When Ru(MeCp)2 adsorbed on Ru(0001) is calculated with rev-vdW-DF2, the adsorption zero-point energy difference, adsorbed minus free state is -0.08 eV, the net Bader charge of the adsorbate is 0.03 e, the work function shift on adsorption at 1 adsorbate per 1.59 nm² is -1.28 eV and the highest-frequency harmonic mode of the adsorbate is 3149 1/cm.
When RuH2(PF3)4 adsorption on Ru/Si-terminated CsCl-type RuSi(110) is calculated with rev-vdW-DF2, the adsorption zero-point energy difference, adsorbed minus free state is -0.05 eV, the net Bader charge of the adsorbate is -0.03 e, the work function shift on adsorption at 1 adsorbate per 1.7 nm² is -0.53 eV and the highest-frequency harmonic mode of the adsorbate is 1346 1/cm.
We ran rev-vdW-DF2 on HCHO/Mo(111) and found that its adsorption zero-point energy difference, adsorbed minus free state is 0.06 eV, its net Bader charge of the adsorbate is -0.96 e, its work function shift on adsorption at 1 adsorbate per 1.2 nm² is -0.08 eV and its highest-frequency harmonic mode of the adsorbate is 2946 1/cm.
We ran rev-vdW-DF2 on adsorbed MoCl3 on Si-terminated Mo5Si3(110) and found that its adsorption zero-point energy difference, adsorbed minus free state is 0.04 eV, its net Bader charge of the adsorbate is -0.95 e, its work function shift on adsorption at 1 adsorbate per 1.01 nm² is 0.55 eV and its highest-frequency harmonic mode of the adsorbate is 363 1/cm.
When the CoCl2 adsorbate on the Al/Co-terminated CoAl(110) facet is calculated with rev-vdW-DF2, the adsorption zero-point energy difference, adsorbed minus free state is 0.03 eV, the net Bader charge of the adsorbate is -1.26 e, the work function shift on adsorption at 1 adsorbate per 0.91 nm² is 0.20 eV and the highest-frequency harmonic mode of the adsorbate is 369 1/cm.
When the cyclic fragment cyclo[CH(SiI3)CHCHCHCH] adsorbed on Si-terminated MoSi2(112) in its tetragonal form is calculated with rev-vdW-DF2, the adsorption zero-point energy difference, adsorbed minus free state is 0.02 eV, the net Bader charge of the adsorbate is -1.07 e, the work function shift on adsorption at 1 adsorbate per 1.24 nm² is -0.20 eV and the highest-frequency harmonic mode of the adsorbate is 3111 1/cm.
When CH3CH2CHCH2/Ir(111) is calculated with rev-vdW-DF2, the adsorption zero-point energy difference, adsorbed minus free state is 0.03 eV, the net Bader charge of the adsorbate is -0.09 e, the work function shift on adsorption at 1 adsorbate per 1.03 nm² is -0.60 eV and the highest-frequency harmonic mode of the adsorbate is 3013 1/cm.
We ran rev-vdW-DF2 on cyclo[CH2CH2CH2CHCH] adsorbed on Ni/Si-terminated NiSi(010) (axes b < a < c) and found that its adsorption zero-point energy difference, adsorbed minus free state is 0.03 eV, its net Bader charge of the adsorbate is -1.19 e, its work function shift on adsorption at 1 adsorbate per 1.16 nm² is -0.51 eV and its highest-frequency harmonic mode of the adsorbate is 2996 1/cm.
We ran rev-vdW-DF2 on the cyclo[C(CH2CH3)CH2CH2CH2CH] surface species on rhodium (211) and found that its adsorption zero-point energy difference, adsorbed minus free state is -0.05 eV, its net Bader charge of the adsorbate is -0.09 e, its work function shift on adsorption at 1 adsorbate per 1.07 nm² is -0.76 eV and its highest-frequency harmonic mode of the adsorbate is 3013 1/cm.
We ran rev-vdW-DF2 on adsorbed AlH2F on Al-terminated Al3Ti(110) and found that its adsorption zero-point energy difference, adsorbed minus free state is 0.04 eV, its net Bader charge of the adsorbate is -1.05 e, its work function shift on adsorption at 1 adsorbate per 1.4 nm² is 0.29 eV and its highest-frequency harmonic mode of the adsorbate is 1831 1/cm.
We ran rev-vdW-DF2 on cyclo[C(CH2CH3)(SiI3)CHCHCHCH] adsorbed on Si-terminated CoSi2(111) and found that its adsorption zero-point energy difference, adsorbed minus free state is 0.01 eV, its net Bader charge of the adsorbate is 0.03 e, its work function shift on adsorption at 1 adsorbate per 1.49 nm² is -0.43 eV and its highest-frequency harmonic mode of the adsorbate is 3137 1/cm.
When CH3 adsorbed on Si-terminated MnP-type RhSi(011) (axes b < a < c) is calculated with rev-vdW-DF2, the adsorption zero-point energy difference, adsorbed minus free state is 0.16 eV, the net Bader charge of the adsorbate is -0.64 e, the work function shift on adsorption at 1 adsorbate per 1.58 nm² is -0.06 eV and the highest-frequency harmonic mode of the adsorbate is 3019 1/cm.
We ran rev-vdW-DF2 on SiCl3I adsorbed on C54-TiSi2(111) with Si termination and found that its adsorption zero-point energy difference, adsorbed minus free state is 0.02 eV, its net Bader charge of the adsorbate is -0.04 e, its work function shift on adsorption at 1 adsorbate per 1.36 nm² is -0.02 eV and its highest-frequency harmonic mode of the adsorbate is 577 1/cm.
When the Co(CH2CHCH2)(CO)3 adsorbate on the Co/Si-terminated CoSi(100) facet is calculated with rev-vdW-DF2 (remark: some starts fell apart, so it may be short-lived), the adsorption zero-point energy difference, adsorbed minus free state is -0.01 eV, the net Bader charge of the adsorbate is -1.29 e, the work function shift on adsorption at 1 adsorbate per 1.56 nm² is -0.03 eV and the highest-frequency harmonic mode of the adsorbate is 3122 1/cm.
When SiCl3CH3/Ni(111) is calculated with rev-vdW-DF2, the adsorption zero-point energy difference, adsorbed minus free state is 0.01 eV, the net Bader charge of the adsorbate is -0.02 e, the work function shift on adsorption at 1 adsorbate per 0.85 nm² is -0.51 eV and the highest-frequency harmonic mode of the adsorbate is 3036 1/cm.
We ran rev-vdW-DF2 on Al(CH3)Cl2 adsorbed on Al-terminated γ-TiAl(110) and found that its adsorption zero-point energy difference, adsorbed minus free state is 0 eV, its net Bader charge of the adsorbate is -1.06 e, its work function shift on adsorption at 1 adsorbate per 1.37 nm² is 0.40 eV and its highest-frequency harmonic mode of the adsorbate is 3003 1/cm.
We ran rev-vdW-DF2 on Ru(EtCp)2 adsorbed on Al-terminated RuAl(100) and found that its adsorption zero-point energy difference, adsorbed minus free state is 0 eV, its net Bader charge of the adsorbate is -0.13 e, its work function shift on adsorption at 1 adsorbate per 1.61 nm² is -0.36 eV and its highest-frequency harmonic mode of the adsorbate is 3148 1/cm.
We ran rev-vdW-DF2 on Co(iPr-amd)2 adsorbed on Co(0001) (iPr-amd: N,N'-diisopropylacetamidinate) and found that its adsorption zero-point energy difference, adsorbed minus free state is -0.05 eV, its net Bader charge of the adsorbate is -0.50 e, its work function shift on adsorption at 1 adsorbate per 1.33 nm² is -1.86 eV and its highest-frequency harmonic mode of the adsorbate is 3106 1/cm.
When NH3 adsorbed on Si-terminated NiSi2(111) is calculated with rev-vdW-DF2, the adsorption zero-point energy difference, adsorbed minus free state is 0.11 eV, the net Bader charge of the adsorbate is 0.02 e, the work function shift on adsorption at 1 adsorbate per 1.15 nm² is -0.97 eV and the highest-frequency harmonic mode of the adsorbate is 3382 1/cm.
We ran rev-vdW-DF2 on HBr adsorbed on Si-terminated NbSi2(10-12) and found that its adsorption zero-point energy difference, adsorbed minus free state is 0.02 eV, its net Bader charge of the adsorbate is -0.09 e, its work function shift on adsorption at 1 adsorbate per 1.53 nm² is 0.19 eV and its highest-frequency harmonic mode of the adsorbate is 2094 1/cm.
When Al(iPr-amd)(CH3)2 adsorbed on Cu(111) (iPr-amd: N,N'-diisopropylacetamidinate) is calculated with rev-vdW-DF2, the adsorption zero-point energy difference, adsorbed minus free state is -0.02 eV, the net Bader charge of the adsorbate is -0.01 e, the work function shift on adsorption at 1 adsorbate per 1.41 nm² is -0.39 eV and the highest-frequency harmonic mode of the adsorbate is 3021 1/cm.
We ran rev-vdW-DF2 on MoF5 adsorbed on Si-terminated Mo3Si(110) (remark: some starts fell apart, so it may be short-lived) and found that its adsorption zero-point energy difference, adsorbed minus free state is 0.03 eV, its net Bader charge of the adsorbate is -2.17 e, its work function shift on adsorption at 1 adsorbate per 1.35 nm² is 0.81 eV and its highest-frequency harmonic mode of the adsorbate is 615 1/cm.
When AlI3 adsorbed on θ-CuAl2(001) with Al termination is calculated with rev-vdW-DF2 (remark: some starts fell apart, so it may be short-lived), the adsorption zero-point energy difference, adsorbed minus free state is 0.01 eV, the net Bader charge of the adsorbate is -1.12 e, the work function shift on adsorption at 1 adsorbate per 1.46 nm² is 0.61 eV and the highest-frequency harmonic mode of the adsorbate is 355 1/cm.
We ran rev-vdW-DF2 on the AlCl adsorbate on the Al/Sc-terminated Al3Sc(111) facet and found that its adsorption zero-point energy difference, adsorbed minus free state is 0.04 eV, its net Bader charge of the adsorbate is -0.18 e, its work function shift on adsorption at 1 adsorbate per 1.16 nm² is 0.50 eV and its highest-frequency harmonic mode of the adsorbate is 514 1/cm.